formula & space group & case & functional & result \\
\hline
3C-SiC & F-43m & Ni on Si's site, 3C polytype, charge +1, spin 1/2, about C3v symmetry & r2SCAN on HSE06 geometries & spin population summed over all C atoms 0.44 electrons; spin population summed over all Ni atoms 0.49 electrons; spin population summed over all Si atoms 0.07 electrons \\
monoclinic zirconium oxide & P21/c, no. 14 & carbon replacing oxygen paired with calcium replacing zirconium, charge -1, spin 1/2, on the O site with 3 Zr at a mean 2.09 Å, about C1 symmetry & DD-PBE0 on HSE06 geometries & spin population summed over all C atoms 0.69 electrons; spin population summed over all Ca atoms 0.00 electrons; spin population summed over all O atoms 0.22 electrons; spin population summed over all Zr atoms 0.09 electrons \\